Calculated properties

At the PBEsol level, the (100) surface of Pt4Cu3 (space group I4/mmm) (6.8 Å film) shows an E$_{vac}$ − E$_F$ of 5.05 eV. According to r2SCAN, a (010)-oriented surface of Sr$_4$Ca$_3$Zn$_2$ (space group C2/m) (4.2 Å thick film) has a surface energy γ of 0.47 J m⁻². At the PBEsol level, Mg$_4$La$_4$ZnCd$_3$In$_4$ (space group P-43m) shows a bulk modulus B$_0$ of 55 GPa. At the PBEsol level, a (0001)-oriented surface of Sc$_2$Te$_3$ (scandium(III) telluride) (space group R-3c) (13.2 Å thick film) shows a surface energy γ of 0.04 J m⁻². According to r2SCAN, a (010)-oriented surface of Y$_3$RhNi (space group P2$_1$/m) (7.9 Å thick film) has a DOS near E$_F$ (about ±0.2 eV) of 0.823 states/eV per atom. At the HSE06 level, a $\mathrm{P_{As}}$ center in Zr$_3$Ti$_3$SiAs$_2$ (space group P31m) (substituted fraction x = 1/6) shows a substitution energy of -0.38 eV. According to rMS-RPBEl, CaMnNiP2 (space group I-4m2) has a DOS near E$_F$ (about ±0.2 eV) of 0.389 states/eV per atom. At the PBEsol level, a neutral $\mathrm{V_{Ta}}$ center in Ti$_5$TaIn$_4$ (space group P4/mmm) (supercell size: 40 atoms, reference: pure elements) shows a defect formation enthalpy ΔH$_f$ of 2.15 eV. According to PBEsol, NiCuTe (space group F-43m) has a volume per atom of 16.1 Å^3/atom. According to r²SCAN+D3(BJ)-ATM, Mo-site vanadium in scheelite-type calcium molybdate (space group I4$_1$/a) (substituted fraction x = 1/8) has a net magnetic moment of the simulation cell (spin only) of 1 Bohr magnetons and a maximum site-projected spin moment of 0.201 Bohr magnetons. At the SOGGA level, a neutral $\mathrm{H_{i}}$ center in RbO$_8$ (space group P4/mmm) (supercell size: 36 atoms, chemical potential limit: O-rich) (remark: doubtful: it includes the strain energy of another functional's geometry) shows a defect formation enthalpy ΔH$_f$ of 2.65 eV. At the PBEsol level, SrPtIn$_2$ (space group P2$_1$/m) shows a DOS near E$_F$ (about ±0.4 eV) of 0.425 states/eV per atom.